Simulation summary

Formula	Symmetry	System	Theory	Remark	Result
La6Al2O	Fm-3m	neutral Al vacancy, 36-atom cell	PBEsol	-	density of states within about 0.4 eV of the Fermi level 1.177 states/eV per atom
Ca2AuGa	Fm-3m	neutral helium interstitial defect, 32-atom cell	r2SCAN	-	density of states within about 0.4 eV of the Fermi level 0.533 states/eV per atom
SrLaRu2Ge2	P4mm	hafnium at the lanthanum position, 1 in 4	r2SCAN	-	density of states within about 0.4 eV of the Fermi level 0.601 states/eV per atom
MgMoPt6	P4/mmm	Cd substituting for Mg, 1 in 4	r²SCAN+SOC	-	density of states within about 0.4 eV of the Fermi level 0.652 states/eV per atom
MoPAs	C2/m	Te substituting for P, 1 in 12	r²SCAN+SOC	-	density of states within about 0.4 eV of the Fermi level 0.317 states/eV per atom
Nb5Si3 (pentaniobium trisilicide)	I4/mcm	scandium at the niobium position (site 3 of 3), 5% Sc	OFR2	-	density of states within about 0.4 eV of the Fermi level 0.383 states/eV per atom
Cu3Sn	P63/mmc	-	optB88-vdW	-	density of states within about 0.4 eV of the Fermi level 0.255 states/eV per atom
ScRhCuAl	F-43m	Mn substituting for Rh, 1 in 8	AM05	-	density of states within about 0.4 eV of the Fermi level 0.619 states/eV per atom; spin polarisation near the Fermi level -9.88 %; net spin moment of the cell 3.323 μB; largest spin moment on one atom 2.917 μB
Hf3Zr3AuSb2	P31m	lead at the antimony position, 1 in 6	r2SCAN	-	density of states within about 0.4 eV of the Fermi level 0.599 states/eV per atom
La2ZnGa2	C2/m	neutral vacant gallium site (9-fold site), 30-atom cell	HSE06	-	density of states within about 0.4 eV of the Fermi level 0.558 states/eV per atom
Ti2InN	R3m	neutral hydrogen interstitial defect, 28-atom cell	r²SCAN+SOC	-	density of states within about 0.4 eV of the Fermi level 0.478 states/eV per atom
Zr2FeAl3	R-3m	neutral aluminum on the zirconium site, 24-atom cell	HSEsol	-	density of states within about 0.4 eV of the Fermi level 0.408 states/eV per atom; spin polarisation near the Fermi level 12.98 %; net spin moment of the cell 9.254 μB; largest spin moment on one atom 2.927 μB
Mg4Pd3	R-3	copper at the palladium position, 1 in 12	r²SCAN+rVV10+SOC	doubtful	density of states within about 0.4 eV of the Fermi level 0.358 states/eV per atom
Mo2V2S5Se3	P1	indium at the molybdenum position (next to 3 S and 3 Se), 1 in 4	HSE06+D3(BJ)	doubtful: the cells may be in different spin or electronic states, so their differences needn't come from the stated change	density of states within about 0.4 eV of the Fermi level 0.193 states/eV per atom
Cr3Ni3C2N2	Cm	-	AM05	-	density of states within about 0.4 eV of the Fermi level 0.779 states/eV per atom; largest spin moment on one atom 0.042 μB
Pd2Si (palladium silicide)	P31m	arsenic at the palladium position (4-fold site), 1 in 18	r2SCAN	-	density of states within about 0.4 eV of the Fermi level 0.225 states/eV per atom